First-principles data

r2SCAN predicts that a Zn atom (bonded to 4 O at 1.93 to 2.06 Å) in amorphous Ga-Zn oxide (Ga:Zn = 1:5) (defect-free, quenched sample 5) (remark: such values missed their lab check; a learned potential made the glass) has a ⁶⁷Zn NQCC (C_Q) of 13.7 MHz and an EFG asymmetry parameter η of 0.48.